amorphous GaZnO_x (Ga/Zn = 1/2), Ga atom (bonded to 4 O; 2.46 Å from the defect) at interstitial H (charge +1; as a hydroxyl; nearest metals Zn at 2.2 Å, Ga at 2.5 Å, Zn at 2.5 Å, Zn at 2.9 Å and Ga at 3.0 Å) by LAK on r2SCAN geometries (remark: such values missed their lab check; a learned potential made the glass; the sign means little, as η is near 1) → ⁷¹Ga quadrupole coupling C_Q (eQV_zz/h) -14.9 MHz
tantalum mononitride (space group P-62m, hexagonal), Ir diffusion by exchange with a vacancy, substitutional on the Ta site, paired with V_Ta by PBEsol on r2SCAN geometries (remark: not checked against measurements; activation energies built on it missed their lab check) → migration energy along [001] 3.63 eV, upper-bound activation energy for migration in three dimensions 4.89 eV, highest saddle-point energy for solute jumps, relative to the most stable solute–vacancy pair 1.16 eV
β-silicon nitride, Ga-for-Si substitution, charge 0, 1 unpaired e⁻, defect conc. 1E20/cm³ by r2SCAN + T-matrix and Boltzmann transport (remark: this method missed its lab check; leaves out scattering by the defect's spin or reorientation; this method makes the pure crystal's conductivity far too high; sensitive to a small gap between the defect's levels) → mean inverse phonon lifetime at 2 THz from the defect mass difference alone 0.32 ns⁻¹, mean inverse phonon lifetime at 3 THz from the defect mass difference alone 2.5 ns⁻¹, mean inverse phonon lifetime at 4 THz from the defect mass difference alone 7.7 ns⁻¹, mean inverse phonon lifetime at 6 THz from the defect mass difference alone 75 ns⁻¹, mean inverse phonon lifetime at 8 THz from the defect mass difference alone 72 ns⁻¹, mean inverse phonon lifetime at 12 THz from the defect mass difference alone 48 ns⁻¹
the reaction Cu(P(CH3)3)Cp(g) + 7/20 H2O(g) → Cu(s) + 19/20 CpH(g) + P(CH3)3(g) + 1/10 CO2(g) + 3/20 CO(g) by RPBE//rev-vdW-DF2 (remark: this method missed its lab check, putting depositions too far uphill) → ΔE_rxn (electronic) -0.08 eV, Gibbs free energy of reaction at 200 °C and 1 bar partial pressure of each gas -0.68 eV, Gibbs free energy of reaction at 300 °C and 1 bar partial pressure of each gas -0.78 eV, Gibbs free energy of reaction at 400 °C and 1 bar partial pressure of each gas -0.89 eV
am-Ga2O3, O atom (bonded to 3 Ga; 3.61 Å from the defect) at an O vacancy holding one H (charge +1; as H on metal; the missing O was bonded to 3 Ga; nearest metals Ga at 1.8 Å, Ga at 2.1 Å, Ga at 2.4 Å, Ga at 3.2 Å and Ga at 3.5 Å) by LAK on r2SCAN geometries (remark: such values missed their lab check; a learned potential made the glass) → C_Q(¹⁷O) 5.95 MHz
gallium(III) nitride, defect pair of an Al-for-Ga substitution and a Zn-for-Ga substitution, charge 0, spin 1/2, about C1 symmetry, nucleus: N with 3 Ga at 1.91 to 1.95 Å and 1 Zn at 1.98 Å, 3.34 Å from the atom with the most spin by r2SCAN on HSE06 geometries (remark: the sign means little, as η is near 1) → ¹⁴N quadrupole coupling constant e²qQ/h -0.72 MHz
non-crystalline In–Ga–Zn oxide with [In]:[Ga]:[Zn] = 2:1:3, In atom (with a share of the trapped electrons; neighbours O at 2.10, 2.30, 2.30, 2.39 and 2.43 Å; nearest metal In at 2.73 Å; 1.76 Å from the defect) at an O vacancy with one H 2.2 Å away (charge -1; as H on metal; the missing O was bonded to 1 Ga and 2 Zn; the metals nearest to the vacant site are In at 1.6 Å, In at 1.8 Å, Ga at 2.5 Å, Zn at 2.6 Å and Zn at 3.2 Å) by HSE06 on r2SCAN geometries (remark: such values missed their lab check, which had only other elements; a learned potential made the glass; the structure isn't a minimum in HSE06; metals trap two of the electrons, and in HSE06 such forms are almost never as stable as charge +1; includes a lasting rearrangement of the glass) → quadrupole coupling constant C_Q of ¹¹⁵In -449 MHz, asymmetry parameter η of the electric field gradient tensor 0.26
polar o-ZrO2 co-doped on the cation sublattice with Ga (3.12%) and V (3.12%), stress-free, Zr30GaVO64 SQS supercell, one configuration by HSE (remark: not checked against measurements) → a lattice parameter 5.297 Å, cell length b 5.043 Å, lattice parameter c 5.073 Å
Be_i in amorphous Zr41Si11N48, largest-void insertion with ionic relaxation, mean of the per-site values by r²SCAN (remark: not checked against measurements; a learned potential made the glass; the glass settled further at some sites) → solution energy with respect to elemental bulk Be -0.21 eV
La-doped monoclinic ZrO2 (P21/c) with La on 6.25% of cation sites and charge-compensating vacancies on 1.56% of O sites, in-plane lattice fixed to the polar phase's (001) plane at +3% biaxial strain, most stable orientation of this phase, one Zr30La2O63 special quasirandom structure by HSE06 on r2SCAN+rVV10 geometries (remark: not checked against measurements) → E_HOMO − E_HOMO(polar Pca2_1 film), anion-aligned 0.03 eV, CBM position referenced to the CBM of the polar Pca21 film, using anion alignment 0.18 eV
diffusion of the pair of substitutional Ta and a vacancy on Si sites along the (112)[1-10] symmetric tilt grain boundary in C11b WSi2 by r²SCAN (remark: not checked against measurements; may depend on the cell's width) → migration barrier along [1-10] 3.34 eV, lowest-direction migration energy relative to bulk 1.92 eV, migration barrier in the easiest direction minus the bulk's, plus the segregation energy -0.91 eV
chlorine loss from adsorbed MoCl5 (MoCl5* → MoCl4* + Cl*) on the Mo/Si-terminated (110) slab of tetragonal MoSi2 by harmonic transition-state theory on r2SCAN+rVV10//rev-vdW-DF2 (remark: the same calculation in rev-vdW-DF2 missed its lab check on barriers) → log10 of the forward rate constant in s⁻¹ at 200 °C 8.6, log10 of the forward rate constant in s⁻¹ at 300 °C 9.4, log10 of the forward rate constant in s⁻¹ at 400 °C 10.0, log10 of the reverse rate coefficient in s⁻¹ per surface site at 300 °C, for unit coverages of the reacting species 3.8, reactive sticking coefficient at 300 °C (log10) 0.0
freestanding (100)-oriented rutile GeO2 (P42/mnm) film 6 cation layers thick, 2×2 surface unit cell, area 51 Å², H2O adsorbed on both sides, 5 on each by one-shot HSE06 on r2SCAN+rVV10 orbitals and geometries (remark: the same calculation in r2SCAN+rVV10 missed its lab check) → surface energy per unit area (mean of both faces, relative to the crystal and free H2O at 0 K) -0.23 J/m², mean H2O uptake energy per molecule, relative to the adsorbate-free film (negative if downhill) -0.804 eV
gas-phase dissociation ZrCp(OH)2 → ZrCp(OH) + OH by CCSD(T)//ωB97X-D3(BJ) (remark: not checked against measurements) → bond dissociation energy D_0 5.51 eV
α-cristobalite SiO2(101) with a single-silanol density of 4.9 nm⁻², band of the Si-O stretch of OH bonded to Si (the lower in wavenumber of 2 such; 2 modes per cell) at the reacting site after the step O-Ru(C5H5)* + HCOOH → O-Ru(O2CH)* + CpH (earlier: RuCp2 binds at O-H and loses Cp as CpH), supercell cross-section 1.6 nm² by rev-vdW-DF2 (remark: such values missed their lab check in r2SCAN+rVV10; the product may have lower forms) → ω_harm (intensity-weighted mean) 887 cm-1
silicon (space group Fd-3m, cubic), Cl_i at the core of the undissociated 60° dislocation, Burgers vector 1/2⟨110⟩, line along ⟨110⟩, glide plane (111), core structure: glide set, with a 5/7 ring and its core atoms paired along the line, one defect per 15.4 Å of line by r²SCAN (remark: not checked against measurements) → (+1/0) transition level above the bulk valence band maximum for the defect in bulk material 0.74 eV
gallium(III) arsenide, defect pair of Ga on the As site and Li at an interstitial site, charge 0, Cs but nearly C3v symmetry, local vibrational mode: the 3rd highest of 4 by r²SCAN (remark: a nearby empty level may soften the modes too much) → harmonic isotope shift for ⁷Li → ⁶Li substitution at the defect Li site 24.9 cm-1
H-terminated Si0.5Ge0.5(100)-(2×1) (one H per dimer atom) after addition of 2.4 HCl per nm², recoil ejection of GeH2 from the surface, GeH2 with 2 Ge-Si bonds to the surface given a translational kick straight out along the normal, its Ge starting 3.18 Å under the highest atom, in a 1.22 nm² cell at 0 K by PBEsol on r2SCAN geometries (remark: not checked against measurements) → frozen-geometry removal energy E_rem of neutral GeH2 4.61 eV
HfSSe(Se-Hf-S)/HfS2 in AbC AbC stacking, HfSSe on top and its atoms listed from the bottom, stacking sequence read from the bottom up, capital letters denote anions, lattice-matched by strain by LDA (remark: not checked against measurements) → vertical separation between the closest atomic planes of neighboring layers 2.828 Å, out-of-plane potential difference (top minus bottom, in vacuum) 21.6 mV, rigid-layer shear mode frequency 18.5 cm-1, ω_LBM (rigid layers) 34.5 cm-1
SiF4/a-HfO2 (6.7 F nm⁻²), non-dissociative adsorption, θ = 0.84 nm⁻² by RPBE-D3//r2SCAN+rVV10 (remark: not checked against measurements; one small patch, and a learned potential made the glass; the surface is metastable, as it has a lower form; a bond of the surface opens) → adsorption energy E_ads (negative = exothermic) -0.21 eV
4H-SiC (space group P63mc), Si on C's site next to interstitial O, 4H polytype, charge -1, spin 1/2, on the hexagonal site of C, about Cs symmetry, nucleus: Si with 1 O at 1.82 Å and 4 Si at 2.15 to 2.24 Å, part of the defect and with the most spin by HSE (remark: this charge is never the stable one) → atomic spin population (Voronoi partitioning) 0.208 electrons, s-projected spin magnetization within the atom's PAW sphere 0.009 electrons, p-projected spin magnetization within the atom's PAW sphere 0.050 electrons, d-orbital spin population in the atom's PAW sphere 0.043 electrons
non-crystalline In–Ga–Zn oxide with [In]:[Ga]:[Zn] = 3:1:1, O atom (bonded to 1 In, 2 Ga and 1 Zn; 2.67 Å from the defect) at an O vacancy with one H 2.9 Å away (charge -1; as H on metal; the missing O was bonded to 2 In, 1 Ga and 1 Zn; the metals nearest to the vacant site are Ga at 1.4 Å, In at 2.0 Å, In at 2.2 Å, Zn at 2.4 Å and Ga at 3.2 Å) by LAK on r2SCAN geometries (remark: such values missed their lab check; a learned potential made the glass; the structure isn't a minimum in HSE06; it may ionize in a larger cell; metals trap two of the electrons, and in HSE06 such forms are almost never as stable as charge +1; the sign means little, as η is near 1) → C_Q(¹⁷O) -2.80 MHz
niobium disilicide (space group P6_222, hexagonal), C40, tension ∥ [0001], all other σij = 0 by RPBE (remark: the same calculation in r2SCAN missed its lab check; in r2SCAN an instability sets in before the peak) → tensile σ_ideal (first true-stress peak) 33.3 GPa
Ge(001)-(2×1):H surface, apart from the reacting sites, reaction C3H7* → H* + C3H6(g) (β-hydride elimination; the group's β H atom goes to the Ge atom that bore the alkyl) at the two atoms of one dimer (Ge-C3H7 and Ge-H), periodic surface cell, 2.56 nm² by RPBE//r2SCAN+rVV10 (remark: not checked against measurements) → ΔE_rxn (separated products) 0.83 eV, ΔEr to the adsorbed product state, prior to desorption 1.11 eV, product desorption energy -0.28 eV